Calculated properties

methylated a-SiO2 (SiOCH model) with 2.8 Si-CH3 and 1.4 OH per nm², reaction OH* + tBuCOOH → O2CtBu* + H2O (tBuCOOH = pivalic acid), surface cell area 1.45 nm², p = 10 Pa | transition-state theory on ωB97M-V//r2SCAN+rVV10 (remark: r2SCAN+rVV10 missed its lab check on sticking probabilities; one patch of a glass that a learned potential made; the slab may have a lower form) | activation energy of the reaction from the adsorbed state, from the local Arrhenius slope at 250 °C 1.00 eV | log10 of the forward rate constant from the adsorbed state (s⁻¹) at 250 °C 2.4 | decadic logarithm of the reverse reaction rate constant, k in s⁻¹, at 250 °C 7.6 | log10 of the fraction of impinging molecules that react at 250 °C -7.4
bare W(110), reaction [C4H7O]* + Mo(NtBu)2(NMe2)2 → NMe2* + [C4H7O]Mo(NtBu)2(NMe2)* (Mo(NtBu)2(NMe2)2 = bis(tert-butylimido)bis(dimethylamido)molybdenum) at a full inhibitor layer of butanal (bound by butanal → C4H7O* + ½ H2; 4.0 per nm²), 1.48 nm² cell, gas at 10 Pa | transition-state theory on optB88-vdW//r2SCAN+rVV10 (remark: not checked against measurements; a higher saddle may lie on the way; the top may be a constrained point on the way into the layer; with estimated vibrations) | activation energy of the reaction from the adsorbed state, from the local Arrhenius slope at 250 °C 3.86 eV | log10 of the forward rate constant from the adsorbed state (s⁻¹) at 250 °C -27.9 | decadic logarithm of the reverse reaction rate constant, k in s⁻¹, at 250 °C -2.0 | log10 of the forward rate per site in s⁻¹ at 250 °C, ignoring the reverse reaction -35.1
a-Al2O3 slab with 7.2 surface OH per nm², reaction [C6H13S]* + MoCl5 → Cl* + [C6H13S]MoCl4 at a full inhibitor layer of hexanethiol (bound by HexSH + OH* → C6H13S* + H2O; 4.5 per nm²), surface cell area 1.11 nm², p = 10 Pa | transition-state theory on rev-vdW-DF2//r2SCAN+rVV10 (remark: not checked against measurements; from a constrained structure, not a true saddle; one patch of a glass that a learned potential made; the slab has a lower form; the top may be a constrained point on the way into the layer; with estimated vibrations) | activation energy of the reaction from the adsorbed state, from the local Arrhenius slope at 400 °C 0.86 eV | log10 of the forward rate constant from the adsorbed state (s⁻¹) at 400 °C 3.9 | log10 of the fraction of impinging molecules that react at 400 °C -10.1
amorphous Si3N4, surface groups: 4.3 NH2/nm² + 4.3 NH/nm², reaction N-H* + Hf(NMe2)4 → N-Hf(NMe2)3* + HNMe2 (Hf(NMe2)4 = tetrakis(dimethylamido)hafnium) at a full inhibitor layer of pivalic acid (bound by tBuCOOH + NH2* → C5H9O2* + NH3; 3.4 per nm²), less one molecule per cell,, surface cell area 1.16 nm², p = 10 Pa | transition-state theory on r2SCAN+rVV10 (remark: not checked against measurements; its edge-sharing tetrahedra may be unusually reactive; one patch of a glass that a learned potential made; the slab has a lower form; with estimated vibrations) | activation energy of the reaction from the adsorbed state, from the local Arrhenius slope at 250 °C 2.43 eV | log₁₀ of the Arrhenius prefactor for the surface reaction starting from the adsorbed state, in s⁻¹, at 250 °C 8.6 | log10 of the forward rate constant from the adsorbed state (s⁻¹) at 250 °C -14.8 | decadic logarithm of the reverse reaction rate constant, k in s⁻¹, at 250 °C 8.7 | log10 of the fraction of impinging molecules that react at 250 °C -27.7
clean (100) surface of TiN, reaction MoF6 → MoF5* + F* at a full inhibitor layer of acetylacetone (enol) (bound by Hacac → C5H7O2* + ½ H2; 3.4 per nm²), less one molecule per cell,, surface cell area 1.78 nm², p = 10 Pa | transition-state theory on rev-vdW-DF2//r2SCAN+rVV10 (remark: not checked against measurements; its electronic state is in doubt; other bonds change too; with estimated vibrations) | activation energy of the reaction from the adsorbed state, from the local Arrhenius slope at 400 °C 0.18 eV | log10 of the forward rate constant from the adsorbed state (s⁻¹) at 400 °C 11.9 | decadic logarithm of the reverse reaction rate constant, k in s⁻¹, at 400 °C 9.5 | log10 of the forward rate per site in s⁻¹ at 400 °C, ignoring the reverse reaction 4.1
bare Ru(0001), reaction AlMe2(OiPr) → AlMe(OiPr)* + Me* (AlMe2(OiPr) = isopropoxodimethylaluminium) at a full inhibitor layer of acetylacetone (enol) (bound by Hacac → C5H7O2* + ½ H2; 2.5 per nm²), less one molecule per cell,, 1.57 nm² cell, gas at 10 Pa | transition-state theory on optB88-vdW//r2SCAN+rVV10 (remark: not checked against measurements; with estimated vibrations) | activation energy of the reaction from the adsorbed state, from the local Arrhenius slope at 250 °C 0.26 eV | log10 of the forward rate constant from the adsorbed state (s⁻¹) at 250 °C 10.6 | log10 of the fraction of impinging molecules that react at 250 °C 0.0
clean (110) facet of Mo, reaction [S]* + Mo(CO)6 → [S]Mo(CO)5* + CO at a full inhibitor layer of benzenethiol (bound by PhSH → C6H5* + S* + ½ H2; 2.0 per nm²), surface cell area 1.54 nm², p = 10 Pa | transition-state theory on rev-vdW-DF2//r2SCAN+rVV10 (remark: not checked against measurements; an unconfirmed saddle; with estimated vibrations) | activation energy of the reaction from the adsorbed state, from the local Arrhenius slope at 250 °C 0.44 eV | log10 of the forward rate constant from the adsorbed state (s⁻¹) at 250 °C 4.7 | decadic logarithm of the reverse reaction rate constant, k in s⁻¹, at 250 °C 0.1 | log10 of the fraction of impinging molecules that react at 250 °C -8.8
clean (111) facet of Cu, reaction Hf(OtBu)4 → C16H35HfO4* + H* (by C-H scission; Hf(OtBu)4 = tetrakis(tert-butoxo)hafnium) at a full inhibitor layer of pyridine (bound by pyridine → C5H4N* + ½ H2; 4.7 per nm²), surface cell area 1.48 nm², p = 10 Pa | transition-state theory on optB88-vdW//r2SCAN+rVV10 (remark: not checked against measurements; a higher saddle may lie on the way; the inhibitors move aside, over an unknown barrier; with estimated vibrations) | activation energy of the reaction from the adsorbed state, from the local Arrhenius slope at 250 °C 3.17 eV | log10 of the forward rate constant from the adsorbed state (s⁻¹) at 250 °C -19.0 | decadic logarithm of the reverse reaction rate constant, k in s⁻¹, at 250 °C 9.5 | log10 of the fraction of impinging molecules that react at 250 °C -29.6
a-HfO2 slab with 6.7 surface OH per nm², reaction O-H* + AlMe3 → O-AlMe2* + CH4 (AlMe3 = trimethylaluminium), surface cell area 1.19 nm², p = 10 Pa | transition-state theory on optB88-vdW//r2SCAN+rVV10 (remark: r2SCAN+rVV10 missed its lab check on sticking probabilities; one patch of a glass that a learned potential made) | activation energy of the reaction from the adsorbed state, from the local Arrhenius slope at 250 °C 0.25 eV | log10 of the forward rate constant from the adsorbed state (s⁻¹) at 250 °C 10.7 | decadic logarithm of the reverse reaction rate constant, k in s⁻¹, at 250 °C -7.6 | log10 of the fraction of impinging molecules that react at 250 °C 0.0